1. BeCdSi2As4 [I-4]: DFT-r2SCAN lattice thermal conductivity κa at room temperature from r2SCAN BTE calculations 17.76 W/(m K), r2SCAN lattice thermal conductivity κL in the b direction at room temperature from the phonon Boltzmann equation 17.76 W/(m K), κL along c at room temperature (r2SCAN-BTE) 14.47 W/(m K), phonon MFP at 50% of cumulative κL at room temperature from the Boltzmann transport equation with r2SCAN 296.3 nm, direction-averaged phonon thermal conductivity of the isotopically pure crystal at room temperature from the Boltzmann transport equation with r2SCAN 17.09 W/(m K), Γ_4ph/Γ_total of heat-carrying phonons at room temperature (r2SCAN, BTE) 8.7 %
2. Al2AsP [P-4m2]: DFT-r2SCAN lattice thermal conductivity κa at room temperature from r2SCAN BTE calculations 69.50 W/(m K), r2SCAN lattice thermal conductivity κL in the b direction at room temperature from the phonon Boltzmann equation 69.50 W/(m K), κL along c at room temperature (r2SCAN-BTE) 54.16 W/(m K), phonon MFP at 50% of cumulative κL at room temperature from the Boltzmann transport equation with r2SCAN 437.4 nm, direction-averaged phonon thermal conductivity of the isotopically pure crystal at room temperature from the Boltzmann transport equation with r2SCAN 64.38 W/(m K), Γ_4ph/Γ_total of heat-carrying phonons at room temperature (r2SCAN, BTE) 7.6 %